Simulation summary

Within r²SCAN, orthorhombic Zr$_{6}$RuCu$_{5}$ (Cmmm, No. 65) is found to have a magnetic moment of 0.2 μB per atom.
K3Sm2HoTe6 (C2/m) was studied in r2SCAN+rVV10, where its electron density of states mass equals 1.3 m_e, its effective density of conduction states at 300 K equals 3.9e+19 per cm³, its distance to the next conduction band equals 0.23 eV, its hole mass equals 0.52 m_e, its hole density of states mass equals 0.99 m_e and its effective density of valence states at 300 K equals 2.5e+19 per cm³.
rhombohedral Zr$_{3}$N$_{2}$ (R$\bar{3}$m, No. 166) was studied in r²SCAN, where its field gradient Vzz (N) equals -0.49 ×10²¹ V/m², its field gradient's asymmetry (N) equals 0.00, its quadrupole coupling size (N) equals 0.243 MHz and its highest NQR line (N) equals 0.182 MHz.
trigonal Ac$_{2}$PH$_{2}$I (P$\bar{3}$m1, No. 164) was studied in r2SCAN shifted to the HSE06 gap, where its theoretical onset above band gap equals 0.28 eV, its onset of direct absorption at 10 per μm equals 2.74 eV, its direct absorption at 589 nm equals 0.00 per μm and its efficiency of an ideal solar cell 0.5 μm thick by direct absorption equals 11.0 %.
Within r2SCAN+rVV10, triclinic MnTa$_{2}$S$_{6}$ (P$\bar{1}$, No. 2) is found to have an electrons per atom (filled shells, Mn 3d) of 5.3, a band centre from the valence band top (filled shells, Mn 3d) of -2.95 eV, an electrons per atom (filled shells, Ta 5d) of 3.6, an electrons per atom (filled shells, S 3p) of 4.5 and a band centre from the valence band top (filled shells, S 3p) of -3.32 eV.
tetragonal LiYOTe (P4/nmm, No. 129) was studied in r²SCAN, where its mean Bader basin volume (Li) equals 3.7 Å³, its mean Bader basin volume (Y) equals 14.2 Å³, its mean Bader basin volume (O) equals 13.5 Å³ and its mean Bader basin volume (Te) equals 46.3 Å³.
Within r2SCAN+rVV10, CaAc2TlN (P4/mmm) is found to have a states at the Fermi level of 0.18 per eV per atom.
MgTiRuRh (F-43m) was studied in r²SCAN, where its states at the Fermi level equals 0.61 per eV per atom.
Within r²SCAN, hexagonal Ti$_{6}$SiAs$_{2}$ (P$\bar{6}$2m, No. 189) is found to have a unscreened plasma energy of free electrons of 1.64 eV, a lowest plasmon of 19.12 eV, a plasmonic quality −ε1/ε2 at 633 nm of 0.43, a sunlight absorbed by an opaque piece of 43 %, a daylight through a 10 nm film of 34 % and a width of hyperbolic range of 0.00 eV.
monoclinic BiI$_{2}$Br (C2/m, No. 12) was studied in r2SCAN+rVV10, where its hole density of states mass equals 1.7 m_e, its effective density of valence states at 300 K equals 5.5e+19 per cm³ and its distance to the next valence band equals 0.11 eV.
Within r²SCAN, monoclinic MnPd$_{10}$ (C2/m, No. 12) is found to have a formation energy of -0.1 eV per atom.
orthorhombic VW$_{2}$MnB$_{4}$ (Pmm2, No. 25) was studied in r²SCAN, where its mean Bader basin volume (V) equals 8.5 Å³, its mean Bader basin volume (W) equals 13.1 Å³, its mean Bader basin volume (Mn) equals 9.2 Å³ and its mean Bader basin volume (B) equals 8.2 Å³.
monoclinic Ba$_{4}$Te$_{3}$S (P2/c, No. 13) was studied in r2SCAN+rVV10, where its energy above hull equals 31 meV/atom, its cohesive energy equals 4.60 eV/atom, its density equals 4.95 g/cm³ and its formation energy with spin-orbit coupling equals -2.162 eV/atom.
Mg30AlTiO32 (P4/mmm) was studied in r2SCAN+U, where its magnetisation equals 0.059 T.
tetragonal Zr$_{5}$AlSn$_{2}$ (I4/mcm, No. 140) was studied in r²SCAN, where its states at the Fermi level equals 0.83 per eV per atom.
orthorhombic LaAuGe$_{3}$ (Cmcm, No. 63) was studied in r²SCAN, where its plasma frequency equals 5.50 eV, its rms Fermi velocity equals 8.10 ×10⁵ m/s, its resistivity times mean free path equals 14.3 ×10⁻¹⁶ Ω m², its lowest plasma frequency equals 2.92 eV, its highest plasma frequency equals 6.55 eV and its resistivity times mean free path along best axis equals 10.8 ×10⁻¹⁶ Ω m².
Within r²SCAN, tetragonal HfMo$_{2}$Ga$_{2}$ (P4/mbm, No. 127) is found to have a field gradient Vzz (Hf) of -5.57 ×10²¹ V/m², a field gradient's asymmetry (Hf) of 0.00, a quadrupole coupling size (Hf) of 454 MHz, a highest NQR line (Hf) of 97.2 MHz, a field gradient Vzz (Mo) of -5.82 ×10²¹ V/m² and a field gradient's asymmetry (Mo) of 0.46.
orthorhombic Sr$_{3}$Rh$_{3}$As$_{2}$ (Pnma, No. 62) was studied in r²SCAN, where its field gradient Vzz (As) equals -3.93 ×10²¹ V/m², its field gradient's asymmetry (As) equals 0.47, its quadrupole coupling size (As) equals 29.6 MHz and its highest NQR line (As) equals 15.3 MHz.
orthorhombic Ni$_{8}$Ge$_{2}$P (Immm, No. 71) was studied in r²SCAN, where its absorption of a small sphere in water (400 to 700 nm) equals 22 μm²/μm³ and its absorption of a small sphere in water (700 to 1350 nm) equals 4.9 μm²/μm³.
Within r²SCAN, Mo6GaGe (Pm-3) is found to have an interband ε2 (3 eV) of 25 and an interband ε2 (5 eV) of 12.
Within r2SCAN + spin-orbit coupling, trigonal BaCe(AsO$_{4}$)$_{2}$ (P$\bar{3}$, No. 147) is found to have a valence spin splitting of 0.00 meV, a valence spin splitting coefficient α of 0.00 eV Å, a conduction spin splitting of 0.00 meV and a conduction spin splitting coefficient α of 0.00 eV Å.
Within HSE, trigonal SrVSbO$_{6}$ (P$\bar{3}$1c, No. 163) is found to have a theoretical band gap of 3.2 eV.
cubic BaLaRh$_{4}$ (F$\bar{4}$3m, No. 216) was studied in r²SCAN, where its shear modulus equals 37.6 GPa, its Young's modulus equals 102 GPa, its Poisson ratio equals 0.36, its density equals 9.85 g/cm³, its hydrostatic bulk modulus equals 126 GPa and its universal anisotropy index equals 0.25.
Within HSE, orthorhombic SrNp(PO$_{4}$)$_{2}$ (Cmce, No. 64) is found to have a theoretical least direct gap of 3.85 eV.
Within r2SCAN shifted to the HSE06 gap, orthorhombic Zn$_{2}$MnN$_{3}$ (Cmc2$_{1}$, No. 36) is found to have a theoretical onset above band gap of 0.10 eV, an onset of direct absorption at 10 per μm of 2.33 eV, a direct absorption at 589 nm of 7.5 per μm and an efficiency of an ideal solar cell 0.5 μm thick by direct absorption of 27.9 %.
monoclinic Li$_{2}$ZrSe$_{3}$ (C2/m, No. 12) was studied in r²SCAN, where its distance to the next valence band equals 0.00 eV.
rhombohedral Ba$_{8}$RhP$_{3}$Br$_{4}$ (R$\bar{3}$m, No. 166) was studied in r2SCAN+rVV10, where its mean Bader basin volume (Ba) equals 29.7 Å³, its mean Bader basin volume (Rh) equals 39.7 Å³, its mean Bader basin volume (P) equals 42.3 Å³ and its mean Bader basin volume (Br) equals 43.4 Å³.
Sc4Ru2PdIn (R-3m) was studied in r²SCAN, where its resistivity times mean free path along worst axis equals 21.5 ×10⁻¹⁶ Ω m².
Sc$_{2}$V$_{4}$Al$_{3}$C$_{3}$ i-MAX phase was studied in r²SCAN, where its formation energy equals -0.7 eV per atom.
monoclinic Li$_{2}$Mn$_{3}$GaO$_{8}$ (C2/m, No. 12) was studied in r2SCAN+U, where its gap slope with pressure equals -5.1 meV/GPa, its theoretical gap slope with log volume equals 0.69 eV, its log moment slope with log volume equals 0.34 and its hydrostatic bulk modulus equals 137 GPa.
Within r²SCAN, Bi2IrZr6 (#189) is found to have a bulk modulus of 118 GPa.
Within r2SCAN+rVV10, triclinic C$_{30}$H$_{36}$S$_{4}$ (P$\bar{1}$, No. 2) is found to have a hole mass (at 19° from the normal to the bc plane) of 0.94 m_e, a hole mass (at 12° from b) of 1.7 m_e and a hole mass (normal to the ab plane) of 31 m_e.